Simulation summary

Ta₃C in P6₃/mmc, (101̄2) surface
functional: DFT (r2SCAN)
surface energy: 2.64 J/m²

AlY₂Si in P2₁/m, (101̄) surface
functional: DFT (r2SCAN)
surface energy: 0.94 J/m²

Nb₂Sc₂F₁₃ in P1̄, (001) surface, another cut
functional: DFT (r2SCAN)
surface energy: 0.62 J/m²

TiF₄ in I4₁/a, (001) surface
functional: r2SCAN+U+rVV10
surface energy: 0.27 J/m²

breithauptite (NiSb) in P6₃/mmc, (213̄1) surface, no spin
functional: DFT-PBEsol
surface energy: 1.11 J/m²

SnPt₃ in P6̄m2, (101̄0) surface
functional: DFT-PBEsol
surface energy: 1.41 J/m²

BiTlO₃ in R3̄, (0001) surface
functional: r2SCAN+rVV10
surface energy: 0.16 J/m²

TaNiLaSrO₆ in Pc, (111̄) surface
functional: r2SCAN+U
surface energy: 1.42 J/m²

Ta6NbVP8 in Pmm2, (013) surface
functional: DFT-PBEsol
surface energy: 2.61 J/m²

ReCuO₄ in P2₁/c, (103̄) surface
functional: r2SCAN+U
surface energy: 0.23 J/m²

CrGaMgO₄ in Imma, (001) surface
functional: DFT (r2SCAN)
surface energy: 1.39 J/m²

HgCu₂SiTe₂S₂ in C2, (100) surface
functional: DFT (r2SCAN)
remark: may be polar
surface energy: 0.81 J/m²